First-principles data

| formula | case | functional | remark | 0/-1 transition energy above the valence-band top of single-layer WSe₂ [eV] |
|---|---|---|---|---|
| Se vacancy with added NH near the interface of amorphous HfO2 on monolayer WSe2 | d = 1.6 Å from interface 1 into ML WSe₂ | TASK | one site in one model; one charge is only metastable; the same calculation in HSE06 missed its lab check | 2.01 |
| H interstitial near the amorphous Al₂O₃/monolayer WSe₂ interface | 0.4 Å from interface 2 on the monolayer WSe₂ side, q = +1: bonded to 1 O, q = -1: bonded to 1 Al | TASK | one site in one model; a metastable level in HSE06; its depth differs with its charge; the same calculation in HSE06 missed its lab check | 0.34 |